Calculated properties

formula; space group; system; functional; remark; result
(101)-oriented alpha-cristobalite SiO₂ with a silanol number of 4.9 OH/nm2 (all single silanols); -; "reaction O-SiHCl2* + H2 → O-SiH2Cl* + HCl (co-reactant's ligand exchange; following O-H* + SiHCl3 → O-SiHCl2* + HCl; the grafted Si is bonded to one O of the surface), cell area 1.63 nm²"; HSE06-D3(BJ)//r2SCAN+rVV10; r2SCAN+rVV10 missed its lab check on barriers; "activation barrier (from the adsorbed state) 2.05 eV; transition-state energy (relative to the separated reactants) 1.97 eV; reverse barrier (from the adsorbed products) 1.20 eV"
oxygen-deficient Hf₀.₅Zr₀.₅O₂ in the antipolar Pbca phase, with 1.56% of oxygen sites empty and no charge compensation; -; in-plane lattice fixed to the polar phase's (111) plane at +2% biaxial strain, most stable orientation of this phase, one Hf₁₆Zr₁₆O₆₃ special quasirandom structure; r2SCAN+rVV10; not checked against measurements; energy relative to the polar Pca21 film -8.6 meV per formula unit
gaseous W(CO)4(PH3); -; name: tetracarbonyl(phosphine)tungsten; G0W0@ωB97X-D3(BJ)//ωB97X-D3(BJ); not checked against measurements; "binding energy of occupied level 1 (counted from the highest, with levels of like energy grouped) 7.7 eV; binding energy of occupied level 2 (counted from the highest, with levels of like energy grouped) 7.8 eV; binding energy of occupied level 3 (counted from the highest, with levels of like energy grouped) 11.8 eV; binding energy of occupied level 4 (counted from the highest, with levels of like energy grouped) 13.5 eV; binding energy of occupied level 5 (counted from the highest, with levels of like energy grouped) 14.1 eV; binding energy of occupied level 6 (counted from the highest, with levels of like energy grouped) 14.4 eV"
gadolinium-doped wurtzite GaN (33.3% of cation sites); -; ε = +2% (biaxial), (0001) film, Ga₃₂Gd₁₆N₄₈ SQS supercell, collective wurtzite-to-wurtzite inversion via the layered-hexagonal geometry; PBEsol; not checked against measurements; "switching barrier 259.1 meV per formula unit; energy of the reversed state relative to the start, with the dopants left in place -0.1 meV per formula unit"
amorphous indium gallium oxide with an atomic In:Ga ratio of 3:1; -; "O atom (neighbours Ga at 1.86 Å (which has 4 O), In at 2.07 Å (6 O), In at 2.09 Å (6 O); 2.92 Å from the defect) at an O vacancy (charge +2; the missing O was bonded to 4 In; nearest metals In at 2.5 Å, In at 2.6 Å, In at 2.7 Å, In at 2.8 Å and Ga at 2.9 Å), spectral broadening 1 eV, measured ZnO peak used as the energy calibration standard"; r2SCAN with half a core hole; "such values missed their lab check; a learned potential made the glass"; "onset of the O K-edge absorption (where the cross-section reaches 0.25 Mb) 531.83 eV; centroid of the O K-edge absorption (over 528 to 548 eV) 538.95 eV; peak energy of the O K-edge absorption (1st of 3 peaks) 534.0 eV; peak energy of the O K-edge absorption (2nd of 3 peaks) 536.4 eV; peak energy of the O K-edge absorption (3rd of 3 peaks) 539.3 eV"
trigonal Ni₂Al₃; P-3m1; D5₁₃ structure, uniaxial tension along [2-1-10], all other stress components relaxed; RPBE; past the first instability in r2SCAN; "true tensile stress (at 17.5% tensile strain) 21.5 GPa; true tensile stress (at 20% tensile strain) 22.1 GPa; true tensile stress (at 22.5% tensile strain) 22.3 GPa; true tensile stress (at 25% tensile strain) 22.1 GPa; true tensile stress (at 27.5% tensile strain) 21.4 GPa"
N_Si near the SiO₂/Si(001) interface; -; 1.4 Å into the Si from interface 2, at a site bonded to 4 Si, Fermi level at the VBM of Si, against N2 molecules and Si; r2SCAN; "one site in one model; not checked against measurements"; "formation energy (charge +1) 0.53 eV; formation energy (charge 0) 0.47 eV; formation energy (charge -1) 1.19 eV"
ZnSe (F-43m) with P replacing 1.56% of the Se atoms (3.4×10²⁰ cm⁻³); -; neutral dopants in a periodic supercell, undoped r2SCAN lattice parameters, without SOC; TASK on r2SCAN geometries; not checked against measurements; number of free holes per dopant 1
wurtzite aluminium nitride; P6₃mc; complex of substitutional C on the N site and substitutional Zr on the Al site, charge +1, spin 1/2, about C3v symmetry, nucleus: Al with 4 N at 1.88 to 1.96 Å, 7.04 Å from the atom with the most spin; DD-PBE0 on HSE06 geometries; the isotropic part lacks core polarization; "isotropic ²⁷Al hyperfine coupling a 0.80 MHz; axial ²⁷Al hyperfine coupling b (A∥ = a + 2b) 0.40 MHz"
orthorhombic ZrSi₂ (zirconium disilicide); Cmcm; Alᵢ migration, cell edges c, a, b in order of increasing length; PBEsol on r2SCAN geometries; not checked against measurements; "migration barrier (within the (010) plane) 1.39 eV; upper bound on the migration barrier (in all three dimensions) 3.38 eV; solution energy at the highest saddle (against bulk Al) 4.02 eV"
ferroelectric orthorhombic hafnium dioxide; -; complex of substitutional Sc on the Hf site and the H interstitial, charge -1, spin 1/2, about C1 symmetry, nucleus: O with 1 H at 1.03 Å, 1 Sc at 2.14 Å and 2 Hf at 2.18 to 2.30 Å, 1.03 Å from the atom with the most spin; DD-PBE0 on HSE06 geometries; "this charge is never the stable one; the electron may be partly the host's own"; "isotropic ¹⁷O hyperfine coupling a -94.4 MHz; axial ¹⁷O hyperfine coupling b (A∥ = a + 2b) -15.5 MHz; quadrupole coupling eQVzz/h of ¹⁷O -5.70 MHz; net spin on the atom (in its Voronoi cell) 0.093 electrons"
a Ge vacancy near the interface of SiO2 on Si0.5Ge0.5(001) strained to Si; -; 4.9 Å into the Si0.5Ge0.5 from interface 2, at a site bonded to 2 Ge + 2 Si, Fermi level at the VBM of Si0.5Ge0.5, against Ge; HSE06; "one site in one model; a nearby site is lower; a lower state of another sort isn't counted; the defect moves or rebonds away from this site; not checked against measurements"; formation energy (charge -2) 3.93 eV
the reaction HfCpCl3* + H* → HfCl3* + CpH* on Hf/N-terminated HfN(100); -; -; RPBE//rev-vdW-DF2; "the saddle is only one stage's, and another may be higher; DFT didn't follow the whole path"; activation barrier from the separately adsorbed reactants 1.55 eV
a-SiOCN (11 at.% H, Si₄₀O₄₀N₁₈C₁₀H₁₄ supercell); -; reaction Si-O + HCl → Si-Cl + H-O of one molecule with one Si-O bond, local environment of one typical 1.66 Å bond: 2 O, 1 N and 1 C around the attacked Si, 2 Si around the departing O, with a 120° bond angle at the latter; r2SCAN+rVV10; "this method missed its lab check on reaction energies; the glass is a bond-switching model"; reaction energy (from the free gas and the empty glass, negative if favourable) 2.01 eV
interstitial fluorine at the (10-12) twin boundary in TaN (WC structure type); -; area per solute atom of 0.69 nm²; PBEsol; not checked against measurements; Rice-Wang change in the work of separation per solute atom (negative if embrittling) (solute at its most stable site on either fracture surface) -3.41 eV
alpha-Al2O3; R-3c; Hg on Al's site, net spin 0 μB at charge -1 and 1 μB at charge -2; DD-r2SCAN; "from an extrapolated curve; such barriers missed their lab check, and real ones can be far lower"; classical capture barrier from the configuration-coordinate curves (electron capture at charge -1) 0.01 eV
Nb in place of one Si atom 2.1 Å below the Sc-terminated ScSi(010) surface; -; axes c < a < b, Nb relaxes off the site; BEEF-vdW on rescaled rev-vdW-DF2 geometries; "the same calculation in rev-vdW-DF2 missed its lab check on pure metals; a host atom moved far off its site"; "substitution energy (Nb taken from solid Nb, Si returned to solid Si) 2.94 eV; segregation energy (from the like site 5.4 Å deep, negative if this site is favored) -0.66 eV"
α-PdCl₂(110) surface; -; reaction PdH2* → Pd vacancy + PdH2(g) at a top Pd atom (originally bonded to 4 Cl), 1.55 nm² supercell; r2SCAN+rVV10; "not checked against measurements; a state may be metastable"; desorption energy of the etch product 3.82 eV
NiAl; Pm-3m; Cr on Ni's site; RPBE on r2SCAN geometries; not checked against measurements; solution energy (against bulk Cr and bulk Ni) 1.61 eV
the aqueous conversion of [Fe(C4H4O6)(OH)(H2O)3]⁻ (distorted trigonal bipyramidal, quintet, ligand bound by 1 carboxyl O, protonated at alcohol O ×2) to [Fe(C4H4O6)(OH)(H2O)2]⁻ (octahedral, quintet, ligand bound by 2 alcohol OH and 1 carboxyl O, protonated at coordinated alcohol O ×2); -; "balanced by liquid water; ligand, in any protonation state: L-tartrate"; r2SCAN-D4/SMD//B3LYP-D4 with no outer waters; not checked against measurements; standard Gibbs energy change at 25 °C 6.6 kJ/mol
gaseous Pt(NH2)(acac); -; name: (acetylacetonato)(amido)platinum; ωB97X-D3(BJ); -; "Pt-N distance 1.867 Å; Pt-O distance (center to ligand) 2.009 Å; smallest N-Pt-O angle 136 degrees; largest N-Pt-O angle 137 degrees; O-Pt-O angle 87 degrees"
InF3(01-12); -; ligand transfer F* + SiCl(CH3)3 → Cl* + SiF(CH3)3, which hands Cl to a top In atom (originally bonded to 6 F), 1.17 nm² cell; rev-vdW-DF2//r2SCAN+rVV10; r2SCAN+rVV10 missed its lab check on barriers; "activation barrier (from the adsorbed state) 0.26 eV; transition-state energy (relative to the separated reactants) -0.12 eV; reverse barrier (from the adsorbed products) 1.05 eV"
SiCl₃ on NiSi₂(111) with Si termination and an Cl precoverage of 5.2 per nm²; -; supercell area of 1.15 nm²; rev-vdW-DF2; -; "net Bader charge on the adsorbate -0.13 e; work function change on adsorption -0.01 eV; highest harmonic wavenumber of the adsorbate 549 cm-1"
clean 2×1 surface of pseudomorphic Si₀.₅Ge₀.₅(001) with the Si in-plane lattice parameter (in-plane strain −2.0%); -; "reaction Si2H6(g) → Si2H5* + H* (dissociative adsorption; Si2H5 goes to the Ge atom and H to the Si atom) at the two atoms of one dimer (bare Si and bare Ge), 2.36 nm² supercell"; RPBE//r2SCAN+rVV10; "r2SCAN+rVV10 missed its lab check on barriers; one random arrangement of the alloy"; "activation barrier (from the adsorbed state) 0.33 eV; transition-state energy (relative to the separated reactants) 0.42 eV; reverse barrier 1.51 eV; overall barrier (largest rise from any state to a later one) 0.42 eV"
amorphous In-Ga-Zn oxide (In:Ga:Zn = 10:1:1); -; "O atom (bonded to 3 In; 2.69 Å from the defect) at interstitial H (charge +1; as a hydroxyl; nearest metals In at 2.4 Å, In at 2.6 Å, In at 2.7 Å, In at 2.8 Å and In at 3.1 Å)"; r2SCAN; "such values missed their lab check; a learned potential made the glass"; "quadrupole coupling C_Q of ¹⁷O 4.35 MHz; field-gradient asymmetry η 0.47"
gaseous C2H2; -; name: acetylene; G0W0@ωB97X-D3(BJ)//ωB97X-D3(BJ); -; "binding energy of occupied level 1 (counted from the highest, with levels of like energy grouped) 11.4 eV; binding energy of occupied level 2 (counted from the highest, with levels of like energy grouped) 17.3 eV; binding energy of occupied level 3 (counted from the highest, with levels of like energy grouped) 19.3 eV"
defect complex of Fe_Ga and H near the interface of amorphous SiO₂ on amorphous InGaZnO₄; -; depth in a-InGaZnO₄ = 2.6 Å, relative to interface 1; r2SCAN; "one site in one model; shallow levels aren't counted; includes a wider rearrangement of the stack"; "stable charge with the Fermi level at the VBM of amorphous InGaZnO4 3 e; stable charge with the Fermi level at the CBM of amorphous InGaZnO4 1 e"
HfZrO₄ (hafnium zirconate); Pc; complex of substitutional C on the O site and the H interstitial, on the O sublattice with 2 Hf and 1 Zr neighbours, average bond length 2.11 Å, total magnetization 1 μB for q = 0 and 0 μB for q = -1, in a metastable structure at q = -1; DD-r2SCAN; one charge is never the lowest (negative U); "transition level above valence band (0/-1) 3.24 eV; transition level below conduction band (0/-1) 3.09 eV"
amorphous indium gallium oxide with an atomic In:Ga ratio of 1:1; -; "O atom (neighbours Ga at 1.88 Å (which has 4 O), In at 2.08 Å (4 O), In at 2.13 Å (4 O); 2.35 Å from the defect) at an O vacancy (charge 0; the missing O was bonded to 3 In and 1 Ga; nearest metals In at 1.6 Å, In at 2.0 Å, Ga at 2.4 Å, In at 2.4 Å and In at 3.7 Å), spectral broadening 1 eV, measured ZnO peak used as the energy calibration standard"; r2SCAN with half a core hole; "such values missed their lab check; a learned potential made the glass"; "onset of the O K-edge absorption (where the cross-section reaches 0.25 Mb) 531.01 eV; centroid of the O K-edge absorption (over 528 to 548 eV) 538.48 eV; peak energy of the O K-edge absorption (1st of 2 peaks) 533.5 eV; peak energy of the O K-edge absorption (2nd of 2 peaks) 539.4 eV"
initially bare Rh(100), after adsorbing 7.0 N per nm²; -; reaction NH3(g) → N(surface) + 3/2 H2(g), 1.15 nm² cell; r2SCAN+rVV10; "this method missed its lab check; its electronic state is in doubt; r2SCAN+rVV10's magnetism here may be an artefact"; mean reaction energy (from zero up to this coverage) 0.33 eV
reaction Ir(MeCp)(cod)* → Ir(cyclo[CCH2CH2CHCHCH2CH2CH])(MeCp)* + H* on Ir(111) precovered with 3.7 N per nm²; -; 1.61 nm² cell, cod: 1,5-cyclooctadiene; rev-vdW-DF2; "this method missed its lab check on clean surfaces' barriers; an adsorbate's ring lies on the surface, and has nearly left its metal"; reverse activation barrier from the separately adsorbed products 2.53 eV
Si(100)-(2×1), with one H on each dimer atom; -; etch step (*Si)2(*SiH)Si• + PF5(g) → (*Si)2(*SiH)SiF + PF4(g) (the dangling bond taking F from PF5), 1.18 nm² cell; r2SCAN+rVV10; its k-points omit Γ, so the gap may be too wide; "highest occupied level of the slab (before the step, relative to vacuum) -5.10 eV; lowest unoccupied level of the slab (before the step, relative to vacuum) -3.97 eV"